Computed values

Calculations on the aqueous half-reaction [RuO2F2(H2O)] + H2O + 2 H⁺ + 2 e⁻ ⇌ [RuF2(OH)2(H2O)2] with ωB97M-V/SMD//B3LYP-D4 with no outer waters (remark: this method missed its lab check; the method's mean absolute error on like measurements is 0.49 V) yield a standard-state reduction potential referenced to SHE of 1.52 V.
Calculations on the aqueous half-reaction [Fe(CN)5(H2O)]²⁻ + e⁻ ⇌ [Fe(CN)5(H2O)]³⁻ (ligand, in any protonation state: cyanide) with r2SCAN-D4/SMD//B3LYP-D4 with 12 explicit outer waters (remark: the method's mean absolute error on like measurements is 0.30 V; a species may have a lower form) yield a standard-state reduction potential referenced to SHE of 0.44 V.